{"formula": "amorphous Sb37Ge31Te27Se5", "xc": "r²SCAN with HSE06's shift", "remark": "a learned potential made the glass; this method failed a lab check: Tauc gap, between like materials", "theoretical optical band gap (Tauc) [eV]": 0.320}
{"formula": "amorphous 85.1ZnO-14.9In2O3 (mol%)", "xc": "r²SCAN+rVV10", "remark": "a learned potential made the glass", "constant-volume specific heat (harmonic approximation, 100 K) [J g⁻¹ K⁻¹]": 0.214, "constant-volume specific heat (harmonic approximation, 150 K) [J g⁻¹ K⁻¹]": 0.302, "constant-volume specific heat (harmonic approximation, 200 K) [J g⁻¹ K⁻¹]": 0.367, "constant-volume specific heat (harmonic approximation, 250 K) [J g⁻¹ K⁻¹]": 0.414, "constant-volume specific heat (harmonic approximation, 300 K) [J g⁻¹ K⁻¹]": 0.446, "constant-volume specific heat (harmonic approximation, 400 K) [J g⁻¹ K⁻¹]": 0.486}
{"formula": "amorphous Hf65Ta35 oxide", "xc": "r²SCAN+rVV10", "remark": "a learned potential made the glass", "mass density [g/cm³]": 8.997, "E [GPa]": 134.207, "average cation coordination": 6.249, "average bond length d_avg [Å]": 2.069, "formation energy [eV atom⁻¹]": -3.466}
{"formula": "amorphous Si40N40O20", "case": "sulfur substituting for nitrogen (S(N)), site-averaged", "xc": "HSE", "remark": "this method missed its lab check in oxides; a learned potential made the glass; only 2 of 6 sites gave a value", "Et − EV, vertical transition +1 → 0 [eV]": 4.72, "EC − Et, vertical transition +1 → 0 [eV]": 0.24}